Calculated properties

According to r2SCAN+rVV10, monolayer SnTe in the SnS structure (at -1% biaxial strain, uniform polarization reversal at fixed lattice, s is the path length over all atoms) (remark: not checked against measurements) has a total energy at path coordinate s = 0.04 Å referenced to the starting point of 0.9 meV per 4-atom cell, a total energy at path coordinate s = 0.08 Å referenced to the starting point of 2.8 meV per 4-atom cell, a total energy at path coordinate s = 0.12 Å referenced to the starting point of 4.3 meV per 4-atom cell, a total energy at path coordinate s = 0.16 Å referenced to the starting point of 5.4 meV per 4-atom cell and a total energy at path coordinate s = 0.2 Å referenced to the starting point of 5.5 meV per 4-atom cell. At the PBE0-D3(BJ)//ωB97X-D3(BJ) level, gaseous Mo(NtBu)(NMe2)⁺ (triplet, cation of: (tert-butylimido)(dimethylamido)molybdenum) (remark: the singlet is spin-contaminated, so the true gap may differ much; a ground state's spin is unsure) shows an E(singlet) − E(triplet) of 0.36 eV. At the r2SCAN+rVV10//rev-vdW-DF2 level, the surface reaction N₂H₄(ads) → 2 NH₂(ads) on Rh(111) with CH₂CHCH₂ preadsorbed at a coverage of 2.0 nm⁻² (1.01 nm² cell) (remark: not checked against measurements; the slab's lower magnetic state isn't used) shows a reaction energy at infinite separation of the adsorbed species of -1.66 eV. According to HSE06 hybrid DFT, Al interstitial migration in bixbyite In₂O₃ (path: the lowest for long-range travel, charge +3) (remark: not checked against measurements) has a lowest eigenvalue of the saddle-point elastic dipole tensor relative to the orientation-averaged ground state (positive for lattice expansion) of -12.8 eV, a middle principal value of the elastic dipole difference between the transition state and the orientational average of the ground state, positive for expansion of 0.2 eV and a max. principal value of the migration dipole tensor, transition state minus orientational average of the ground state (> 0 for expansion) of 1.1 eV.